Computed values

| Crystal | Symmetry | System | Method | Remark | Result |
|---|---|---|---|---|---|
| W (110), bare | - | reaction Mo(PhEt)2 → C16H19Mo* + H* (by C-H scission; Mo(PhEt)2 = bis(ethylbenzene)molybdenum) at a full inhibitor layer of aniline (bound by aniline → C6H6N* + ½ H2; 2.0 per nm²), 1.48 nm² cell | rev-vdW-DF2//r2SCAN+rVV10 | not checked against measurements | activation barrier (from the adsorbed state) 0.44 eV |
| neutral Mg atom interacting with a neutral Pd atom in vacuum | - | lowest electronic state found, relative to the separate atoms | scalar-relativistic CCSD(T) | not checked against measurements | interaction energy (2 Å apart) -0.814 eV; interaction energy (2.2 Å apart) -1.355 eV |
| a-InGaZnO$_4$ at a low density of 4.75 g/cm³ | - | O atom (bonded to 2 In and 1 Ga; 2.93 Å from the defect) at interstitial H (charge -1; as H on metal; nearest metals In at 1.9 Å, In at 1.9 Å, Ga at 3.2 Å, Ga at 3.2 Å and Zn at 3.3 Å) | LAK on r2SCAN geometries | such values missed their lab check; a learned potential made the glass; usually not the lowest form at this charge; includes a lasting rearrangement of the glass; the sign means little, as η is near 1 | quadrupole coupling C_Q of ¹⁷O 4.46 MHz |
| cubic Si (elemental silicon) | Fd$\bar{3}$m, #227 | (111) cleavage through a layer of substitutional Ge on Si sites, 1.95 Ge per nm² or 1 per 4 primitive cells of the plane, neutral cell, cut between atomic planes 2.36 Å apart | DFT (r2SCAN) | on a k-mesh that may miss the band edges | calculated band gap (at a rigid opening of 2.2 Å) 0.38 eV |
| gaseous MeCHO⁺ | - | doublet, cation of: acetaldehyde | ωB97X-D3(BJ) | - | zero-point energy 1.457 eV; lowest harmonic wavenumber 156 cm-1; highest harmonic wavenumber 3217 cm-1 |
| rutile germanium(IV) oxide | - | substitutional arsenic on the oxygen site | hybrid DFT (HSE06) | an unsure finite-size correction; the host's gap may be too narrow; not checked against measurements | transition level above valence band (+5/+3) 1.93 eV; transition level below conduction band (+5/+3) 1.88 eV |
| alpha-quartz silicon(IV) oxide | - | substitutional nitrogen on the oxygen site neighboring substitutional arsenic on the silicon site, charge -1, spin 1/2, about C1 symmetry, nucleus: N with 1 Si at 1.64 Å and 1 As at 1.70 Å, part of the defect, 1.7 Å from the atom with the most spin | hybrid DFT (HSE06) | this charge is never the stable one | isotropic ¹⁴N hyperfine coupling a 8.59 MHz; axial ¹⁴N hyperfine coupling b (A∥ = a + 2b) 6.14 MHz; quadrupole coupling eQVzz/h of ¹⁴N 3.04 MHz; field-gradient asymmetry η 0.31; net spin on the atom (in its Voronoi cell) 0.099 electrons; net s spin on the atom (in its PAW sphere) 0.004 electrons |
| amorphous HfO2 with 6.7 OH per nm² | - | reaction O-H* + BCl3 → O-BCl2* + HCl, 1.19 nm² cell, gas at 10 Pa | transition-state theory on r2SCAN+rVV10 | this method missed its lab check on sticking probabilities; one patch of a glass that a learned potential made; the products lie above the transition state; the saddle covers only an earlier part of the step; with estimated vibrations | log10 of the reaction probability per collision (250 °C) 0.0 |
| amorphous indium-gallium oxide (1:5 In:Ga) | - | O atom (bonded to 2 In and 2 Ga; 2.99 Å from the defect) at an O vacancy holding one H (charge -1; as H on metal; the missing O was bonded to 1 In and 3 Ga; nearest metals Ga at 1.5 Å, Ga at 2.1 Å, Ga at 2.1 Å, In at 2.3 Å and In at 3.5 Å) | LAK on r2SCAN geometries | such values missed their lab check; a learned potential made the glass; metals trap two of the electrons, and in HSE06 such forms are almost never as stable as charge +1 | quadrupole coupling C_Q of ¹⁷O 3.74 MHz |
| AlBr$_2$I_ads → AlBrI_ads + Br_ads on aluminum-terminated Al$_3$Ti(110) | - | - | harmonic transition-state theory on RPBE//rev-vdW-DF2 | - | log10 of the forward rate constant in s⁻¹ (200 °C) 11.6; log10 of the forward rate constant in s⁻¹ (300 °C) 11.8; log10 of the forward rate constant in s⁻¹ (400 °C) 11.9; log10 of the backward rate constant in s⁻¹ (300 °C, per site at unit coverages) 11.1; log10 of the reaction probability per collision from the gas (300 °C) 0.0 |
| gas-phase dissociation SiF4(NH3)⁺ (in loosely held pieces) → SiF3(NH3) + F⁺ | - | - | ωB97M-V//ωB97X-D3(BJ) | not checked against measurements | dissociation energy at 0 K 14.21 eV |
| Ru (0001), bare | - | tricarbonyl(1,3-cyclohexadiene)ruthenium adsorbed on a full inhibitor layer of butylphosphonic acid (bound by BuPO3H2 → PC4H10O3* + ½ H2; 5.7 per nm²), 1.57 nm² cell | r2SCAN+rVV10 | the reference layer relaxed to a lower form | shortest distance from the molecule's O to an inhibitor's H 2.58 Å; height of the precursor's Ru above the undisturbed layer's top heavy atom 2.5 Å; net Bader charge of the adsorbed molecule -0.01 e |
| B2 HfOs | - | r2SCAN structure | LAK | - | mean Fermi velocity 8.42 ×10⁵ m/s |
| AlCl₃ adsorbate on θ-TaN(0001) with 100% NH occupancy of the next N layer sites | - | 1.12 intact molecules per nm² | rev-vdW-DF2 | not checked against measurements; an idealized termination; counts from the monomer, though the vapour can be largely dimers; a bond of the surface opens | adsorption energy (negative if bound) -1.80 eV |
| the reaction B2* → 2 B* on Si-terminated PtSi(011) (axes b < a < c) | - | - | optB88-vdW//rev-vdW-DF2 | the same calculation in rev-vdW-DF2 missed its lab check; the saddle has no imaginary mode on a rigid slab; the barrier may be too low, as DFT didn't follow the whole path | activation barrier from the adsorbed reactant 1.36 eV |
| reaction NiCl* + H* → Ni* + HCl* on Al/Ni-terminated NiAl(110) | - | - | RPBE//rev-vdW-DF2 | only an estimate, as no saddle converged; the top lies below the separated reactants or products | activation barrier from the separately adsorbed reactants 1.22 eV |
| •Ga≡N3 defect near the Al$_2$O$_3$/Al$_{0.25}$Ga$_{0.75}$N(0001) interface | - | 0.9 Å into the Al0.25Ga0.75N from interface 1, the Ga face, (0001), of Al0.25Ga0.75N against Al2O3, total charge 0, reaction: Ga-H + HF → Ga-F + H2 | hybrid DFT (HSE06) | one path at one site in one model; an end point may not be fully relaxed; the products have a lower arrangement; not checked against measurements | reverse barrier 0.85 eV; reaction energy (final less initial state) -0.52 eV |
| B3 aluminium arsenide | - | interstitial hydrogen atom, charge -1 | DFT (r2SCAN) | - | distance from H to Al (the 2 nearest Al) 1.86 Å; stretching force constant between H and Al (the 2 nearest Al) 1.1 eV/Å²; distance from H to Al (the 3rd to 4th nearest Al) 2.64 Å; stretching force constant between H and Al (the 3rd to 4th nearest Al) -0.6 eV/Å²; distance from H to As (the nearest As) 2.76 Å; stretching force constant between H and As (the nearest As) 1.7 eV/Å² |
| zinc blende indium monophosphide | - | substitutional oxygen on the phosphorus site neighboring substitutional cadmium on the indium site, charge 0, C3v symmetry, local vibrational mode: the highest of 2, 2-fold degenerate | HSE06 at r2SCAN's lattice | the structure may be metastable in r2SCAN | harmonic wavenumber (64-site cell, one k-point) 400 cm-1 |
| PtAl | P213 | free-standing 0.73 nm thick (100) film, 6 atomic layers, both faces Al/Pt-terminated and cut 0.92 Å above the next Al/Pt layer | PBEsol on rescaled r2SCAN geometries | - | density of states at the Fermi level 0.355 states/(eV atom) |
| cubic TaC (tantalum(IV) carbide) | Fm$\bar{3}$m, #225 | boron atoms randomly occupying carbon lattice sites, 12.0 per 100 lattice sites, or 24% of the C sites, atoms at rest, averaged over directions | r2SCAN + Kubo-Greenwood on PBEsol geometries | not checked against measurements | residual resistivity 8.1 μΩ cm; residual resistivity per defect concentration 0.67 μΩ cm per % of sites |
| bare (110)-oriented tantalum surface | - | surface Ta atom (bonded to H and 10 Ta; level with the adsorbate-free surface's top heavy atom; one of 2 alike) beside reacted EtSH (split into C2H5S (on Ta) and H (on Ta)), coverage 0.81 per nm² | RPBE ΔSCF on r2SCAN+rVV10 geometries | its lab check passed, but had no case like this; other products may be lower | core-level Ta 4f7/2 binding energy (from the Fermi level, calibrated to one measured line) 22.01 eV; core-level Ta 4f7/2 binding-energy shift (relative to the substrate's own line) 0.44 eV |
| cubic Cu (copper) | Fm$\bar{3}$m, #225 | manganese–vacancy pair, in the lowest form on its migration path | RPBE | a rival form or path lies close; the same calculation in PBEsol missed its lab check | relaxation volume -1.1 Å³ |
| the product complex of the gas-phase ligand exchange Nb(CH3O)5 + Si2H6 → NbH(CH3O)4 + CH3OSiH2SiH3 | - | singlet | r2SCAN-D4//ωB97X-D3(BJ) | not checked against measurements | enthalpy at 298 K relative to the separated reactants 1.7 kJ/mol |